Calculated properties

cubic CrMn2Ni (Fm-3m, #225) (under biaxial strain of +3.6% in the (001) plane, other dimensions fixed) was studied in optPBE-vdW (remark: doubtful; without LO-TO splitting), where its highest Γ-point phonon frequency equals 222 cm-1.
tetragonal Cd2SiTe4 (I-42m, #121) (at the lattice parameters of Mg2SiTe4) was studied in PBEsol (remark: without LO-TO splitting), where its highest Γ-point phonon frequency equals 363 cm-1.
Within HSE06, MnTiF6 (Fm-3m) (+2% uniaxial strain along [111]) (remark: without LO-TO splitting) is found to have a highest Γ-point phonon frequency of 660 cm-1.
orthorhombic Br6CsPb2Rb (Pmn21, #31) was studied in PBEsol (remark: without LO-TO splitting), where its highest Γ-point phonon frequency equals 148 cm-1.
cubic InTa7 (Fm-3m, #225) was studied in PBEsol (remark: without LO-TO splitting), where its highest Γ-point phonon frequency equals 209 cm-1.
monoclinic Hf2Se4TaTe2 (C2/m, #12) was studied in rev-vdW-DF2 (remark: without LO-TO splitting), where its highest Γ-point phonon frequency equals 219 cm-1.
Within SevenNet-0 (machine-learned potential), rhombohedral Ag2GaSr (R-3m, #166) (remark: without LO-TO splitting) is found to have a highest Γ-point phonon frequency of 129 cm-1.
hexagonal TiZr2 (P6/mmm, #191) was studied in SOGGA (remark: without LO-TO splitting), where its highest Γ-point phonon frequency equals 179 cm-1.
Within r²SCAN+rVV10, TiSn3S3Se5 (P3m1) (remark: without LO-TO splitting) is found to have a highest Γ-point phonon frequency of 336 cm-1.
Within HSE06, monoclinic ordered K0.4Na0.6H (C2/m, #12) (remark: without LO-TO splitting) is found to have a highest Γ-point phonon frequency of 926 cm-1.
tetragonal Cu4Ni2Y (I4/mmm, #139) was studied in SevenNet-l3i5 (machine-learned potential) (remark: without LO-TO splitting), where its highest Γ-point phonon frequency equals 277 cm-1.
Within HSE06, trigonal C4SiTaTi2 (P3m1, #156) (under uniaxial strain of -2.4% in the [0001] direction, other dimensions fixed) (remark: without LO-TO splitting) is found to have a highest Γ-point phonon frequency of 798 cm-1.